DFT results

Within r2SCAN, SiH (No. 166) is found to have a computed energy band gap of 2.36 eV.
PtCoNi2Si2 (No. 99) (fixed PtPdNi2Si2 cell) was studied in r2SCAN, where its average nearest-neighbor distance equals 2.304 Å and its average nearest-neighbor distance at the 13-coordinate Co site equals 2.759 Å.
Within SevenNet-l3i5 (machine-learned potential), Zr2Fe2Ga (C2/m) is found to have a mean atomic volume of 16.1 Å³/atom.
Experiment gives CuGaSe2 (I-42d) a band gap of 1.68 eV (bulk). Within HSE12s, CuGaSe2 (I-42m) is found to have a computed energy band gap of 2.40 eV.
Within HISS, TiMnRhSi (No. 216) is found to have an elastic stiffness constant C44 of 169.1 GPa, an isotropic Poisson ratio (VRH) of 0.228, a longitudinal sound speed in the polycrystalline material of 7.756 km/s, a polycrystalline transverse sound velocity of 4.602 km/s and a θ_D^el of 656.0 K.
TaAuZn4 (No. 191) was studied in PBEsol, where its electronic DOS in a window of about ±0.2 eV centered on the Fermi energy equals 0.388 states/eV per atom, its arithmetic mean of the Voigt and Reuss shear moduli equals 47.96 GPa, its modulus of elasticity (Hill average) equals 128.9 GPa, its elastic stiffness constant C11 equals 233.3 GPa, its elastic stiffness constant C12 equals 93.37 GPa and its elastic stiffness constant C13 equals 87.41 GPa.
Within PBEsol, Cs3RbS2 (P-4m2) (at 1.5 GPa) is found to have a computed energy band gap of 2.08 eV.
Within MACE-MPA-0 (machine-learned potential), Ni2AlSi2 (P-3m1) (remark: without LO-TO splitting) is found to have a highest-frequency Γ mode without LO–TO splitting of 386 cm^-1.